HgAl2Te2Se2 (space group P1); PBEsol; average electron effective mass 0.15 m0